{"formula": "0.5 ML O(3-fold hollow)/Mo(110)-(2×1)", "case": "N atom (in C3H8N; bonded to 2 C, and to 2 Mo of the surface) of reacted Hf(NEtMe)4 (split into C9H24HfN3 (on Mo and O) and C3H8N (on Mo)), adsorbate coverage of 0.55 per nm²", "xc": "r2SCAN+rVV10", "remark": "other products may be lower", "shortest N–C bond length [Å]": 1.46, "maximum bond distance r_max(N–C) [Å]": 1.48, "shortest N(adsorbate)–Mo(surface) bond length [Å]": 2.14, "longest adsorbate–surface N–Mo bond [Å]": 2.21, "height above the topmost non-hydrogen atom of the adsorbate-free surface [Å]": 0.7}
{"formula": "Si(100)-2×1 surface saturated with H–Si–Si–OH dimers, all oriented the same way within a row", "case": "N atom (in C6H19AlN3; bonded to 2 C and Al; accepting an H bond from O) of reacted Al(NMe2)3 (turned into C6H19AlN3 (with H from the slab, on O)), adsorbate coverage of 0.85 per nm²", "xc": "r2SCAN+rVV10", "remark": "the surface is metastable, as it has a lower form; other products may be lower", "shortest N–C bond length [Å]": 1.45, "maximum bond distance r_max(N–C) [Å]": 1.46, "bond length d(N-Al) [Å]": 1.83, "H···A hydrogen-bond length (accepted from O) [Å]": 1.87, "height above the topmost non-hydrogen atom of the adsorbate-free surface [Å]": 1.8}